Formula & System & Method & Isotropic ¹⁴N hyperfine coupling a [MHz] & Axial ¹⁴N hyperfine coupling b (A∥ = a + 2b) [MHz] & Quadrupole coupling eQVzz/h of ¹⁴N [MHz] & Net spin on the atom (in its Voronoi cell) [electrons] \\
\hline
2H-aluminum nitride & Os_{Al} defect, charge +3, spin 1, about C3v symmetry, nucleus: N with 4 Al at 1.87 to 1.98 Å, 2.91 Å from the atom with the most spin & DD-PBE0 on HSE06 geometries & -1.03 & 0.00 & 0.68 & -0.008 \\